Simulation summary

| Formula | Space group | Case | Theory | Remark | Result |
|---|---|---|---|---|---|
| 4H-SiC | P63mc, hexagonal | scandium replacing silicon paired with vanadium replacing silicon, 4H polytype, charge -1, spin 1/2, on the quasi-cubic site of Si and the quasi-cubic site of Si, about C1 symmetry, nucleus: Sc with 4 C at 2.10 to 2.14 Å, part of the defect, 3.09 Å from the atom with the most spin | HSE06 hybrid DFT | not checked against measurements | quadrupole coupling eQVzz/h of ⁴⁵Sc -7.80 MHz; field-gradient asymmetry η 0.32 |
| wurtzite AlN | - | hafnium replacing aluminum paired with scandium replacing aluminum, charge 0, spin 1/2, about C1 symmetry, nucleus: Sc with 4 N at 2.05 to 2.11 Å, part of the defect and with the most spin | DD-PBE0 on HSE06 geometries | not checked against measurements | quadrupole coupling eQVzz/h of ⁴⁵Sc 16.7 MHz |
| MgO | Fm-3m | Sc on Mg's site next to Ti on Mg's site, charge 0, spin 3/2, about C2v symmetry, nucleus: Sc with 6 O at 2.12 to 2.22 Å, part of the defect, 2.71 Å from the atom with the most spin | HSE06 hybrid DFT | not checked against measurements | quadrupole coupling eQVzz/h of ⁴⁵Sc 1.82 MHz; field-gradient asymmetry η 0.77 |
| monoclinic HfO2 | P21/c | Sc on Hf's site next to Sc on Hf's site, charge -1, spin 1/2, about C1 symmetry, nucleus: Sc with 7 O at 2.06 to 2.33 Å, part of the defect, 2.17 Å from the atom with the most spin | r2SCAN on HSE06 geometries | not checked against measurements; this charge is never the stable one | quadrupole coupling eQVzz/h of ⁴⁵Sc -10.5 MHz |